Formula	Symmetry	System	Method	Remark	Result
triclinic Mg3ZrTa2Zn3Sn3	P-1	-	PET-MAD-S 1.6 (machine-learned potential)	-	V/N 18.8 Å³ per atom
tetragonal Y4ScS4	I4/m	-	DFT (LDA)	-	DOS within ~0.2 eV of EF 0.634 states/eV per atom
PdSn	P63/mmc	(11-20) surface, 6.1 Å film	EV93	-	DOS within ~0.2 eV of EF 0.481 states/eV per atom
monoclinic ordered Cs0.5Rb0.5InBr2	C2	-	DFT-r2SCAN	-	formation energy from the elements -1.46 eV atom⁻¹
orthorhombic ordered In0.75Ga0.25As0.75Sb0.25	Pmm2	neutral As-on-Sb antisite defect (As_Sb), 32-atom simulation cell, with respect to the elemental phases	r2SCAN-L	doubtful: it includes the strain energy of another functional's geometry	ΔEf -0.44 eV
orthorhombic Mn5Co	Cmmm	(100) slab, film thickness 7.0 Å	SOGGA	doubtful: it includes the strain energy of another functional's geometry	surface energy γ 3.54 J/m^2
rhombohedral Mg3MoO6	R-3	-	vdW-DF	-	calculated width of the largest electronic gap close to EF 2.512 eV; calculated E_LUMO − E_HOMO 2.512 eV
tetragonal ThRh4B4	P42/nmc	-	DFT-PBEsol	-	DOS within ~0.4 eV of EF 0.414 states/eV per atom